Crystal & Symmetry & Theory & Remark & ΔH_f [eV per atom] \\
\hline
ZrS & P4/nmm & MS1 & doubtful: it includes the strain energy of another functional's geometry & -1.51 \\